DFT results

formula	symmetry	functional	remark	result
FrFeF6	R-3m	HSE06	-	density ρ 4.247 g/cm^3; mean nearest-neighbour distance 1.932 Å; unit-cell parameter a 8.060 Å; average Fe-site bond length (6 nearest neighbors) 1.743 Å
K2HfCl4Br2	I4/m	r2SCAN	doubtful	hole conductivity effective mass (directional harmonic mean) 2.175 m_e
Zn6S2TeSe3	P1	r2SCAN	-	largest Te–ligand distance in the first coordination shell 2.602 Å
Sc2CCl2	R-3m	rVV10	doubtful: it relaxed to a cell whose proportions differ from the given one's by over 8%	highest zone-center phonon frequency of the computed cell 577.2 1/cm
BaAg$_2$P$_2$	I4/mmm, No. 139	PBEsol	-	formation energy -0.50 eV per atom
Rh$_2$B$_3$	P6$_3$/mmc, No. 194	PBEsol	-	bulk modulus B$_0$ 276 GPa
MgZn$_3$S$_4$	P3m1, No. 156	r2SCAN	without LO-TO splitting	highest optical phonon frequency at Γ 392 1/cm
CaLaNi$_2$Si$_4$	Amm2, No. 38	r2SCAN	-	atomic volume 17.4 Å³/atom
YLuBiO2	I4mm	PBEsol	-	atomic volume 19.1 Å³/atom
Cs4RbAgO2Te	P4/mmm	r2SCAN+D4	-	formation energy -1.11 eV per atom
Ba$_2$HgSOBr$_2$	Cm, No. 8	optB88-vdW	doubtful: it includes the strain energy of another functional's geometry	excess enthalpy over a mechanical mixture of C2/m Ba$_2$HgO$_2$Br$_2$ and C2/m Ba$_2$HgS$_2$Br$_2$ 31.60 meV atom⁻¹
Y$_2$SH$_4$	R$\bar{3}$m, No. 166	PBEsol	-	m$_e$* 0.47 m_e